1. low-density amorphous structure of InGaZnO4 at 4.75 grams per cubic centimetre, O atom (bonded to 1 In and 2 Zn; 3.53 Å from the defect) at an O vacancy holding one H (charge -1; as H on metal; the missing O was bonded to 1 In, 1 Ga and 1 Zn; nearest metals In at 1.7 Å, Zn at 1.8 Å, Ga at 2.3 Å, In at 3.7 Å and In at 4.2 Å): HSE06 on r²SCAN geometries (remark: such values missed their lab check; a learned potential made the glass; metals trap two of the electrons, and in HSE06 such forms are almost never as stable as charge +1; the sign means little, as η is near 1) ¹⁷O quadrupole coupling constant (C_Q) 5.37 MHz
2. amorphous Ga-Zn mixed oxide with a molar Ga-to-Zn ratio of 5:1, O atom (bonded to 2 Ga and 1 Zn at 1.83 to 2.07 Å), pristine structure from quench run 2: r²SCAN with semicore states (remark: such values missed their lab check; a learned potential made the glass) ¹⁷O quadrupole coupling constant (C_Q) 5.05 MHz